Simulation summary

amorphous oxide of In and Zn in the atomic ratio 2:1, In atom (with a share of the trapped electrons; neighbours O at 2.10, 2.12, 2.15 and 2.16 Å; nearest metal In at 2.80 Å; 2.28 Å from the defect) at an O vacancy (charge 0; the missing O was bonded to 3 In; nearest metals In at 1.7 Å, In at 2.3 Å, In at 2.5 Å, In at 3.0 Å and In at 3.2 Å) by DFT-r2SCAN (remark: such values missed their lab check, which had only other elements; a learned potential made the glass; the structure isn't a minimum in HSE06; the sign means little, as η is near 1) => ¹¹⁵In NQCC (C_Q) 98 MHz, quadrupolar asymmetry 1